{"formula": "hafnium tin sulfide HfSn2S4", "sg": "#62", "xc": "r²SCAN+rVV10", "modulus of elasticity in tension [GPa]": 56}
{"formula": "Be3TaBO7", "sg": "#160", "xc": "DFT (r2SCAN)", "net magnetization [μB per atom]": 0.0}
{"formula": "Li3Ti4SbO12", "sg": "#146", "xc": "DFT (r2SCAN)", "theoretical band-gap energy [eV]": 3.3}
{"formula": "cesium gold chloride Cs4Au3Cl", "sg": "#139", "xc": "Boltzmann transport with scattering in proportion to the density of states (r²SCAN's bands fitted to HSE06's, with spin-orbit coupling)", "n-type Seebeck coefficient S (n = 10²¹ cm⁻³, T = 600 K, τ⁻¹ ∝ DOS) [uV/K]": 11, "p-type Seebeck coefficient S (p = 10²¹ cm⁻³, T = 600 K, τ⁻¹ ∝ DOS) [uV/K]": 44}
{"formula": "strontium bismuth iodide Sr2BiI", "sg": "#166", "case": "temperature: 300", "xc": "derived from AMSET without the carriers' screening of phonons (r²SCAN's bands fitted to HSE06's, with spin-orbit coupling), and from the phonons' Boltzmann equation (r²SCAN+rVV10)", "ZT_max (n-type, T = 900 K, κ_ph scaled from 300 K)": 1.71}
{"formula": "scandium titanium tungsten carbide ScTi2W3C6", "sg": "#160", "xc": "DFT-PBEsol", "cell volume per atom [Å³ per atom]": 10}
{"formula": "Li2GeS3", "sg": "#36", "xc": "G₀W₀@r²SCAN (with r²SCAN's spin-orbit coupling added)", "minimum vertical band gap from one-shot GW with spin-orbit coupling [eV]": 4.54, "theoretical energy of the minimum direct gap above E_g in G₀W₀ with SO coupling [eV]": 0.25}
{"formula": "LuCdF5", "sg": "R-3", "xc": "PBE0, of the electrons alone, at long wavelengths", "birefringence": 0.001, "refractive index n": 1.551}